First-principles data

Formula & Symmetry & System & Functional & Remark & Result \\
\hline
Rb2Se5 & C2/m, monoclinic & (0 1 0) slab, 21.2-Å-thick slab & HSE12 & - & theoretical VBM–CBM gap 1.85 eV \\
ScFe5Ga7 & Cm, monoclinic & neutral Fe vacancy (VFe) (next to 4 Fe and 6 Ga), cell size N_atoms = 26 & r2SCAN & - & average displacement of first-nearest-neighbor atoms away from the defect site -0.015 Å; displacement d_max of the most displaced host atom 0.079 Å \\
Nb4AuAlC2 & P-6m2, hexagonal & - & BEEF-vdW & doubtful: it includes the strain energy of another functional's geometry & heat of formation -0.49 eV atom⁻¹ \\
PbSnSSe & Cm, monoclinic & - & PBEsol & - & lowest q = 0 optical phonon frequency ν_opt (minus sign if imaginary) 33.07 cm-1 \\
Sr2SiGeF2 & Cm & - & LDA & - & harmonic average of the effective mass of holes over crystal directions 0.997 m_e \\
La2ZnVO6 & R-3, rhombohedral & (11-20) slab, 11.1-Å-thick slab & HSE12 & - & net spin moment 0.10 μB per atom \\
sodium aurate & Cmcm, orthorhombic & (1 0 0) slab, 3.6-Å-thick slab & HSE06 & - & average nearest-neighbor distance ⟨dNN⟩ 2.046 Å; film thickness t from the outermost nuclear positions 1.435 Å; smallest interatomic separation 1.979 Å \\
CuPd6AuSn4 & P-3m1 & - & HSEsol & - & electronic density of states near the Fermi level (within about 0.4 eV) 0.261 states/eV per atom \\